Simulation summary

At the HSE level, C14H18BrNO3 [P-1] shows a computed E_g of 3.52 eV.
At the r²SCAN level, K2Cu2ThS4 [C2/m] shows a 46 component of the elastic stiffness tensor in Voigt notation of 0.3 GPa.
At the r²SCAN level, Ni2Sb3Te [Pm] shows a tellurium electric field gradient (V_zz) of -12.1 ×10²¹ V/m² and a quadrupole asymmetry parameter for tellurium of 0.77.
According to r²SCAN+rVV10 shifted to the HSE06 gap, InGaHfCl6 [P312] has a direct absorption edge (α = 1 μm⁻¹) of 3.75 eV, a computed energy difference ΔE (absorption onset minus band gap) of 0.16 eV, a direct absorption edge (α = 10 μm⁻¹) of 3.84 eV, an α_direct at λ = 589 nm of 0.00 per μm and a limiting efficiency of a 0.5-micrometre-thick solar cell based on the direct absorption spectrum of 0.4 %.
According to r²SCAN, Pd4Pt3Cu2 [C2/m] has a 11 component of the elastic stiffness tensor in Voigt notation of 261 GPa, a 12 component of the elastic stiffness tensor in Voigt notation of 184 GPa, a 13 component of the elastic stiffness tensor in Voigt notation of 187 GPa, a 22 component of the elastic stiffness tensor in Voigt notation of 259 GPa, a 23 component of the elastic stiffness tensor in Voigt notation of 182 GPa and a 33 component of the elastic stiffness tensor in Voigt notation of 257 GPa.
According to r²SCAN, YPdCu2Ga4 [R-3m] has a plasma frequency of 5.26 eV, a root mean square (RMS) electron velocity on the Fermi surface of 7.19 ×10⁵ m/s, a figure of merit ρ_0λ of 13.3 ×10⁻¹⁶ Ω m², a plasma frequency along the direction where it is lowest of 3.55 eV, a highest plasma frequency ω_p in any direction of 5.94 eV and a resistivity scaling figure of merit ρλ for the best axis of 10.7 ×10⁻¹⁶ Ω m².
According to r²SCAN+U, CsFeCr2O8 [P-3] has a m_e* of 3.00 m_e.
At the r²SCAN level, V3FePt12 [P4/mmm] shows a Fermi-level density of states g(E_F) in the presence of SOC of 0.90 per eV per atom and a cohesive energy including spin-orbit coupling of 5.47 eV atom⁻¹.